Calculated properties

[SOGGA11] chalcopyrite CuBSe2 (space group I-42d) (remark: doubtful): mean high-frequency relative permittivity = 10.30, direction-averaged n(0) = 3.209
[r2SCAN+D3(BJ)-ATM] Li4TiSnN4 (space group C2/m): mean high-frequency relative permittivity = 7.404, direction-averaged n(0) = 2.721